Computed values

the gas-phase reaction AuMe(C2H4) → AuMe + C2H4 was studied in r2SCAN-D4//PBE0-D3(BJ) (remark: this method missed its lab check), where its BDE_298 equals 122.3 kJ mol⁻¹.
wurtzite-type AlN with scandium substituted on 25% of the cation sites (film orientation (0001), +2% biaxial strain, Al36Sc12N48 simulation cell, one quasi-random structure) was studied in r2SCAN meta-GGA (remark: the same calculation in r2SCAN+rVV10 missed its lab check), where its ordinary component of the high-frequency dielectric tensor, E ⊥ c equals 4.81 and its high-frequency dielectric constant parallel to the c axis equals 5.05.
An interstitial H atom (H_i) in TiAl3 [I4/mmm] (another low-lying interstitial site, hydrogen adjacent to 3 aluminum and 2 titanium atoms, 1.72 Å from the nearest aluminum position in the perfect crystal) was studied in r2SCAN meta-GGA, where its shortest H-Al interatomic distance equals 1.86 Å and its shortest H-Ti interatomic distance equals 1.93 Å.
Within dielectric-dependent range-separated hybrid r2SCAN, W-substitutional Sn in freestanding ML 2H-WS2 (remark: such values missed their lab check) is found to have an E(−/2−) - E_VBM of 2.46 eV, an E_CBM - E(−/2−) of 0.46 eV and a CTL (-1/-2) w.r.t. vacuum of -3.97 eV.